Calculated properties

## Ba2Ni3Si5 (space group Ibam)
r²SCAN results
interband ε2 (3 eV): 11
interband ε2 (5 eV): 8.6

## hexagonal Mg₂NiGe (space group P6₃/mmc, hexagonal)
r²SCAN results
interband ε2 (0.5 eV): 24
interband ε2 (0.75 eV): 15
interband ε2 (1 eV): 10
interband ε2 (1.25 eV): 12
interband ε2 (1.5 eV): 22
interband ε2 (2 eV): 22

## tetragonal Lu₂Pd₂Pb (space group P4/mbm, tetragonal)
r²SCAN results
interband ε2 (0.5 eV): 48
interband ε2 (0.75 eV): 43
interband ε2 (1 eV): 41
interband ε2 (1.25 eV): 28
interband ε2 (1.5 eV): 19
interband ε2 (2 eV): 19

## tetragonal Pt₈In₂Bi (space group P4/mmm, tetragonal)
r²SCAN results
interband ε2 (3 eV): 12
interband ε2 (5 eV): 6.4